Computed values

1. diamond cubic Si in Fd-3m, Al on Si's site next to Au on Si's site, charge -1, spin 1/2, about Cs symmetry, nucleus: Si with 4 Si at 2.32 to 2.36 Å, 4.7 Å from the atom with the most spin, mean of 2 alike: hybrid DFT (HSE06) (remark: the isotropic part lacks core polarization) ²⁹Si isotropic hyperfine coupling constant -12.4 MHz, anisotropic part b of the silicon-29 hyperfine interaction (where A∥ = a + 2b) -2.57 MHz
2. LaRuGe in P4/nmm, crystal structure from r2SCAN: PBEsol + Boltzmann transport with a constant mean free path (remark: not checked against measurements) orbital contribution to the transverse MR ratio (3-axis avg., B·λ = 100 T·nm) 0.89 %, orbital contribution to the transverse MR ratio (3-axis avg., B·λ = 1000 T·nm) 28 %, longitudinal orbital magnetoresistance Δρ/ρ at Bℓ = 100 T nm, averaged over three axes 0.70 %, longitudinal orbital magnetoresistance Δρ/ρ at Bℓ = 1000 T nm, averaged over three axes 15 %
3. OH-covered Cu2O(100) (5.6 bridging OH per nm²), a model for native Cu oxide, MoCl5 adsorbed on a full inhibitor layer of (dimethylamino)trimethylsilane (bound by SiMe3(NMe2) + H* → SiC3H9* + C2H7N; 2.8 per nm²), less one molecule per cell,, surface cell area 1.43 nm²: transition-state theory on HSE06-D3(BJ)//r2SCAN+rVV10 (remark: not checked against measurements; its electronic state is in doubt; with estimated vibrations) activation energy for molecular desorption from the Arrhenius equation at 400 °C 2.14 eV, log10 of the molecular desorption rate constant in s⁻¹ at 250 °C -4.1, log10 of the molecular desorption rate constant in s⁻¹ at 400 °C 0.6, log10 of the molecular desorption rate constant in s⁻¹ at 550 °C 3.5
4. pyridine adsorbed on hydroxylated monoclinic ZrO2(-111), with 4.5 bridging OH per nm², molecular adsorption, coverage 0.75 nm⁻²: r2SCAN+rVV10 surface preparation energy (distortion to the adsorption geometry) 0.17 eV, E(adsorbate in adsorbed geometry) − E(relaxed free adsorbate) 0.01 eV, E_int between the deformed adsorbate and surface -1.37 eV, nonlocal dispersion component of E_ads -0.34 eV
5. amorphous TiO2 surface with an OH density of 4.1 nm⁻², reaction O-H* + MoCl5 → O-MoCl4* + HCl, surface cell area 1.46 nm²: rev-vdW-DF2//r2SCAN+rVV10 (remark: r2SCAN+rVV10 missed its lab check on barriers; one patch of a glass that a learned potential made) ETS relative to the separated reactants -0.71 eV
6. TiSi in Pnma, free-standing 0.76 nm diameter [100] nanowire, 20 atoms per repeat, as Ti10Si10, 300 K, current along the wire: PBEsol on rescaled r2SCAN geometries (remark: not checked against measurements; functionals differ widely on its moments; gapped, so only thermal carriers conduct and the value is very unsure) ballistic conductance Gb 0.659 G₀, ballistic Landauer conductance per cross-sectional area G/A 0.114 ×10¹⁵ S/m², ballistic conductance per unit area relative to bulk 0.449, CRTA conductivity divided by the bulk value at identical τ 0.0998
7. gas-phase electron-impact dissociative ionization SnI3 + e⁻ → SnI2⁺ (rearranged) + I + 2e⁻: CCSD(T)//ωB97X-D3(BJ) (remark: not checked against measurements) 0 K thermochemical threshold energy 9.70 eV
8. CaRu2P2 in I4/mmm, crystal structure from r2SCAN: PBEsol + Boltzmann transport with a constant mean free path (remark: not checked against measurements) orbital contribution to the transverse MR ratio (3-axis avg., B·λ = 100 T·nm) 0.38 %, orbital contribution to the transverse MR ratio (3-axis avg., B·λ = 1000 T·nm) 15 %, longitudinal orbital magnetoresistance Δρ/ρ at Bℓ = 100 T nm, averaged over three axes 0.14 %, longitudinal orbital magnetoresistance Δρ/ρ at Bℓ = 1000 T nm, averaged over three axes 6.1 %